amorphous In-Ga-Zn oxide (In:Ga:Zn = 2:1:3), O atom (neighbours Ga at 1.86 Å (which has 4 O), Zn at 1.96 Å (4 O), Zn at 2.05 Å (4 O), In at 2.26 Å (6 O)), defect-free, quenched sample 3, 1 eV broadening, energy scale calibrated to ZnO's measured peak / r2SCAN with a full core hole (remark: such values missed their lab check; a learned potential made the glass) / onset energy of the oxygen K-edge NEXAFS spectrum at the 0.25 Mb level 532.51 eV / E_centroid (O K-edge XAS, 528–548 eV) 538.60 eV / O K-edge XAS peak position (1st of 2 peaks) 534.4 eV / O K-edge absorption peak energy (2nd of 2 peaks) 537.8 eV
zircon (ZrSiO4), Al–vacancy defect pair (Al_Si–V_O), most stable geometry for each charge state / HSE06 hybrid DFT (remark: not checked against measurements) / relaxation volume ΔV_rel of the +2 charge state, Fermi energy at the valence band edge 5.6 Å^3 / Ω_rel for q = +2 with E_F at the conduction-band minimum 14.5 Å^3
bare (111)-oriented silver surface, ordered monolayer of the phosphonic acid C12H27O3P (R-PO(OH)2 → RPO3* + H2, R = dodecyl), areal density 3.47 nm⁻², 1-molecule supercell / rev-vdW-DF2 (remark: not checked against measurements) / per-molecule reaction energy ΔE_r (from the uncoated surface and gaseous reactant, ΔE_r < 0 favorable) -0.79 eV / area-normalized reaction energy with respect to the uncoated substrate and the vapor (negative values favorable) -2.7 eV/nm² / bare-surface work function Φ_0 4.76 eV
the gas-phase reaction Ir(Me-amd)(CO)2 → Ir(CO)2 + Me-amd, Me-amd: N,N'-dimethylacetamidinate / a collision-limit estimate on CCSD(T)//PBE0-D3(BJ) with Lindemann falloff (remark: not checked against measurements; spin-orbit coupling is treated only roughly; the program warned about an electronic state) / log10 of the upper-bound rate coefficient in s⁻¹ (300 °C, 100 Pa N2 buffer gas) -19.4
gas-phase dissociation SeMe(NEt2) → Se(NEt2) + CH3 / ωB97M-V//ωB97X-D3(BJ) (remark: not checked against measurements) / energy required to break the bond at T = 0 K 2.20 eV
clean TiC(100) surface, ordered monolayer of the carboxylic acid C13H26O2 (R-COOH → RCOO* + ½ H2, R = dodecyl), areal density 4.29 nm⁻², 2-molecule supercell / rev-vdW-DF2 (remark: not checked against measurements) / per-molecule reaction energy ΔE_r (from the uncoated surface and gaseous reactant, ΔE_r < 0 favorable) -1.98 eV / area-normalized reaction energy with respect to the uncoated substrate and the vapor (negative values favorable) -8.5 eV/nm² / bare-surface work function Φ_0 4.71 eV
nitrogen transfer to the surface (HCN* → CH* + N*) on Si-terminated TaSi2(10-12) with an initial Si adatom density of 7.9 nm⁻², slab cell with a surface area of 1.53 nm² / RPBE//rev-vdW-DF2 (remark: not checked against measurements; the surface itself rearranges) / Δ_rE for separately adsorbed species -0.81 eV
the reaction Si2H6* → 2 SiH3* on Si-terminated tetragonal WSi2(112) precovered with 18.5 W per nm², 1.24 nm² cell / harmonic transition-state theory on optB88-vdW//rev-vdW-DF2 (remark: the same calculation in rev-vdW-DF2 missed its lab check on clean surfaces' barriers; an adsorbed state may be short-lived; the layer is metastable; only an estimate, as no saddle converged; may be too fast, as any rise to the separated fragments isn't counted; a reactant or product has no intact minimum) / log10(k_rev/s⁻¹) at 300 °C, per site at unit coverages -1.5
a-In–Ga–Zn–O with cation ratio In:Ga:Zn = 1:1:4, O atom (bonded to 1 In, 1 Ga and 1 Zn; 3.15 Å from the defect) at an O vacancy (charge +2; the missing O was bonded to 2 In and 2 Zn; nearest metals Zn at 2.2 Å, Zn at 2.2 Å, Ga at 2.7 Å, In at 2.8 Å and In at 2.9 Å) / r2SCAN meta-GGA (remark: such values missed their lab check; a learned potential made the glass) / ¹⁷O quadrupolar coupling constant C_Q 3.40 MHz / η (EFG) 0.28
Ni2Al3 (P-3m1, no. 164), S at an interstitial site (S_i), most stable site, S replaces Ni and kicks it off its lattice site, S bonded to 7 Al, displaced Ni off-lattice / r2SCAN meta-GGA / q_Bader(S) -1.90 e / V_Bader(S) 23.4 Å^3
β-Si3N4(0001) with NH2 and NH coverages of 6.0 and 6.0 nm⁻², band of the rock of CH3 bonded to C (mixed with the rock of CH3 bonded to N; the higher in wavenumber of 2 such; 2 modes per cell) at the reacting site before the step N-Hf(NH2)(NEtMe)2* + NH3 → N-Hf(NH2)2(NEtMe)* + HNEtMe (earlier: Hf(NEtMe)4 binds at N-H and loses NEtMe as HNEtMe, then NH3 replaces the grafted group's NEtMe with NH2, releasing HNEtMe), 1.5 nm² per periodic cell / DFT (PBEsol) (remark: such values missed their lab check in r2SCAN+rVV10) / ω_harm (intensity-weighted mean) 1054 cm-1
Si–Sb bond cleavage in SiF3–SbH2 (cluster model of Sb-doped Si) by aqueous HF2⁻, 3 additional explicit H₂O, etchant at 1 mol L⁻¹, associative reaction path / PBE0-D3(BJ)/SMD//B3LYP-D4 (remark: this method missed its lab check; the vibrations don't confirm a saddle) / ΔG(TS3, Si–Sb cleavage) vs. separated reactants at 25 °C 14.6 kJ mol⁻¹
low-density amorphous InGaZnO4 (5.24 g/cm³), O atom (neighbours Zn at 2.06 Å (which has 4 O), Ga at 2.09 Å (5 O), In at 2.15 Å (3 O), In at 2.19 Å (5 O); 4.33 Å from the defect) at an O vacancy holding one H (charge 0; as H on metal; the missing O was bonded to 2 In and 1 Ga; nearest metals Ga at 1.9 Å, In at 2.3 Å, In at 2.4 Å, In at 2.9 Å and Ga at 3.2 Å) / HSE06 on r2SCAN geometries (remark: not checked against measurements; a learned potential made the glass; this form is never the stable one in HSE06) / oxygen-17 isotropic hyperfine coupling (HFC) -111 MHz / smallest-magnitude principal value of the ¹⁷O hyperfine tensor -98.0 MHz / intermediate-magnitude ¹⁷O A-tensor principal component -99.0 MHz / ¹⁷O HFC tensor principal value of greatest magnitude -136 MHz
α-cristobalite SiO2(101) with 4.9 single silanols per nm², reaction O-InMe2* + MeNH2 → O-InMe(NHMe)* + CH4 (co-reactant's ligand exchange; following O-H* + InMe3 → O-InMe2* + CH4; the grafted In is bonded to one O and one OH of the surface), 1.63 nm² cell / transition-state theory on RPBE//r2SCAN+rVV10 (remark: r2SCAN+rVV10 missed its lab check on barriers) / log10(k/s⁻¹) from the adsorbed state at 100 °C -3.0 / log10(k/s⁻¹) from the adsorbed state at 200 °C 0.3 / log10(k/s⁻¹) from the adsorbed state at 300 °C 2.4 / log10(k/s⁻¹) from the adsorbed state at 400 °C 3.9
one Cr atom on an otherwise adsorbate-free monoclinic ZrO2(-111) slab / HSE06//r2SCAN+rVV10 (remark: the same calculation in r2SCAN+rVV10 missed its lab check on barriers; assumes that the spin changes freely along the path) / adatom migration barrier for hopping in the most favorable direction 0.618 eV
[MoO4]²⁻(aq) + H3PO4(aq) ⇌ [MoO3(HPO4)]²⁻(aq) + H2O, ligand, in any protonation state: phosphate / ωB97M-V/SMD//B3LYP-D4 with 12 explicit outer waters plus a DLPNO-CCSD(T) correction found without them (remark: not checked against measurements, and ωB97M-V/SMD's mean absolute error on binding constants is 2.5 log units) / log K at 25 °C 4.5
F-substituted GaN (P63mc, N-site dopant fraction 1.39%, dopant density 6.1×10²⁰ cm⁻³), neutral dopants repeated periodically, r2SCAN lattice constants of the undoped host, site symmetry m (C_s), SOC neglected / LAK on r2SCAN geometries (remark: not checked against measurements; another form is close in energy, and other methods may prefer it; one dopant per cell can't show mixed charge states) / free carriers per dopant in the host bands 0.00
reactant complex of the gas-phase ligand exchange ScCp2Cl + Al(CH3)3 → Sc(CH3)Cp2 + Al(CH3)2Cl, in the singlet electronic state / ωB97M-V//ωB97X-D3(BJ) (remark: not checked against measurements) / H − H(separated reactants) at 298 K -29.1 kJ mol⁻¹
a free-standing (110) film of 4 cation layers cut from rutile (P42/mnm) TiO2, 2×1 cell, with 1 × (3 O replaced by 2 N) on each face per 38 Å² cell / r2SCAN+rVV10 (remark: not checked against measurements) / average surface M–N_3c bond length 1.90 Å / average Bader charge of surface N_3c -1.26 e / average surface M–O_2c bond length 1.82 Å / average Bader charge of surface O_2c -1.04 e / average surface M–O_3c bond length 1.98 Å / average Bader charge of surface O_3c -1.25 e
cubic SrTiO3 (Pm-3m) with Cl on 2.08% of the O sites (1.0×10²¹ cm⁻³), periodic array of neutral dopants, at the undoped r2SCAN lattice, no spin-orbit coupling / TASK on r2SCAN geometries (remark: the same calculation in HSE06 missed its lab check; forms that distort the whole host were lower) / computed carrier-induced bandgap shift at matched electron density (undoped host, uniform neutralising background) 0.101 eV / optical effective mass for the same electron doping modelled by a uniform neutralising background instead of dopants 0.763 m₀ / unscreened plasma frequency of the undoped host with the same number of electrons in a jellium background 1.38 eV
gaseous SnHMe2, name: hydridodimethyltin / binary-encounter-Bethe (BEB) theory on G0W0 levels//ωB97X-D3(BJ) (remark: not checked against measurements) / electron impact energy at maximum σ_ion 61 eV
a-In–Ga–Zn–O with cation ratio In:Ga:Zn = 1:3:6, Ga atom (bonded to 4 O at 1.79 to 1.88 Å), quenched, defect-free, sample ID 7 / HSE06 on r2SCAN geometries (remark: such values missed their lab check; a learned potential made the glass) / gallium-71 quadrupolar coupling C_Q -17.3 MHz
(100)-oriented Si0.5Ge0.5 (2×1 surface reconstruction, termination of 1 Cl/dimer atom), one impact of a neutral 50 eV Ar atom, incident along the surface normal, aim point 0.1 Å from the topmost Si, trajectory 0.64 Å from Cl (1.9 Å above the top) and 0.10 Å from a top Si, T = 0 K, depth measured down from the topmost host atom (negative above) / r2SCAN molecular dynamics (remark: one trajectory, not a mean) / slab KE at t = 0.8 fs 0.00 eV / slab KE at t = 5 fs 0.00 eV / slab KE at t = 9.2 fs 0.01 eV / slab KE at t = 13.5 fs 0.29 eV / slab KE at t = 18.5 fs 6.19 eV / slab KE at t = 26 fs 28.96 eV
homogeneous gas reaction of RhCl(PF3)2 with N2O yielding RhOCl(PF3)2 and N2 by transfer of an oxygen atom / transition-state theory with Eckart tunneling on ωB97M-V//ωB97X-D3(BJ) (remark: this method missed its lab check on rates; spin-contaminated; a lower saddle may exist; needs a change of spin, so may be far slower; a far lower saddle may exist) / log10 of the high-pressure rate constant k_∞ (cm³ molecule⁻¹ s⁻¹) on the singlet potential energy surface at T = 100 °C -32.4 / log10 of the high-pressure rate constant k_∞ (cm³ molecule⁻¹ s⁻¹) on the singlet potential energy surface at T = 200 °C -28.3 / log10 of the high-pressure rate constant k_∞ (cm³ molecule⁻¹ s⁻¹) on the singlet potential energy surface at T = 300 °C -25.5 / log10 of the high-pressure rate constant k_∞ (cm³ molecule⁻¹ s⁻¹) on the singlet potential energy surface at T = 400 °C -23.5
vapor-phase conversion of SiH3N(CH3)2 and CF3 into SiH3N(CH2)(CH3) and CHF3 by an abstraction mechanism / ωB97X-D3(BJ) / activation entropy ΔS‡ at 298 K and 1 bar for the doublet pathway from isolated reactants -145.2 J/(mol K) / change in zero-point energy on going from the free reactants to the doublet transition state -10.7 kJ mol⁻¹
an As dangling bond (backed by one Al, one Ga and one In) near the interface of Al2O3 on As-terminated In0.5Ga0.5As(001), 1.0 Å into the In0.5Ga0.5As from interface 2, the lower As-terminated (001) face of In0.5Ga0.5As against Al2O3, total charge 0, reaction: As-H + HCl → As-Cl + H2 / HSE06 hybrid DFT (remark: one path at one site in one model; an end point may not be fully relaxed; more than one step, with one saddle converged; the path dips below its end; not checked against measurements) / backward barrier 0.74 eV
bare (111)-oriented aluminum surface, ordered monolayer of the carboxylic acid C13H23F3O2 (R-COOH → RCOO* + ½ H2, R = 12,12,12-trifluorododecyl), areal density 4.15 nm⁻², 2-molecule supercell / rev-vdW-DF2 (remark: not checked against measurements) / bare-surface work function Φ_0 4.23 eV
cubic yttrium oxide, Ge–O defect pair (Ge_Y–O_i), most stable geometry for each charge state / r2SCAN meta-GGA (remark: the supercell may bias an open shell's anisotropy; not checked against measurements) / lowest (most negative or least positive) strain derivative of the formation energy among defect orientations, (001) biaxial tension, charge state +2, Fermi level at the valence band maximum 9 meV/% / maximum dE_f/dε over defect orientations for biaxial tensile strain in the (001) plane, q = +2, E_F at the VBM 42 meV/% / rate of change of the formation energy with uniaxial-stress tensile strain along [110], q = +2, Fermi energy at the valence band edge, lowest value over orientations -33 meV/% / max ∂E_form/∂ε for [110] uniaxial stress, tension positive, maximum taken over orientations, charge state q = +2, ε_F = VBM 40 meV/%
CCHCHCHCC* on Ir(100) / rev-vdW-DF2 (remark: this method missed its lab check) / formation energy w.r.t. CH4(g) + H2(g) 5.50 eV
Ru in place of one Al atom 2.1 Å below the Al/Ru-terminated RuAl(110) surface / rev-vdW-DF2 (remark: magnetic, but relaxed without spin) / vertical offset of Ru above the highest atoms of the clean substrate -1.92 Å / Ru displacement from the ideal lattice site 0.20 Å / d_Ru–Ru (Ru atom to closest Ru) 2.52 Å / minimum Ru–Al interatomic distance 2.85 Å / Bader net atomic charge Q(Ru) -0.08 e / maximal displacement magnitude among host atoms 0.13 Å
ordered Hf0.5Zr0.5O2 (Pc, no. 7), La–Ta defect pair (La_Zr–Ta_Hf), polar o-phase, (001) planes stacked Hf/Zr/Hf/Zr, q = 0 / r2SCAN meta-GGA / Bader partial charge q on one oxygen atom lying 0.9 Å from the defect center -1.26 e / Bader partial charge q on one oxygen atom lying 2.1 Å from the defect center -1.26 e / Bader partial charge q on one oxygen atom lying 2.2 Å from the defect center -1.30 e / Bader partial charge q on one oxygen atom lying 2.6 Å from the defect center -1.31 e / Bader partial charge q on one oxygen atom lying 2.7 Å from the defect center -1.30 e / Bader partial charge q on one oxygen atom lying 2.9 Å from the defect center -1.33 e
α-Al2O3 (0001) surface after substituting 2 Cl for O at 5.1 per square nanometre, starting from the bare surface, recoil ejection of AlCl2 from the surface, single-trajectory MD, 4.294 eV recoil of the whole AlCl2 group along the outward surface normal, 2 Al-Cl bonds to the surface, Al 1.59 Å below the highest atom, 1.37 nm² cell, 0 K, departing fragment including ligands taken along by the kicked atoms and excluding any that broke off / r2SCAN molecular dynamics (remark: may be off, as the trajectory didn't conserve energy well) / maximum backward pull on the departing fragment 3.22 eV/Å / height of the departing fragment above its starting position at the greatest restoring force 1.20 Å